At the HSE06 level, hexagonal Sc3RuIr2Al3 (space group P-62m, no. 189) (uniaxial strain ε = -3.6% along [0001]) shows a calculated VBM–CBM gap of 0.00 eV.
At the HSE06+D3(BJ) level, Hf3Te2 (space group I4/mmm) (+0.75% uniaxial strain along [100]) shows a calculated VBM–CBM gap of 0.00 eV.
At the r²SCAN level, stannite Cu2CdGeTe4 (uniaxial strain ε = +1% along [001]) (remark: doubtful: the gap is so narrow that the bands may be crossed or inverted) shows a calculated VBM–CBM gap of 0.13 eV.
According to r²SCAN+D3(BJ), monoclinic BiSb3S2Se2Te2 (space group Pm, no. 6) has a calculated VBM–CBM gap of 0.36 eV.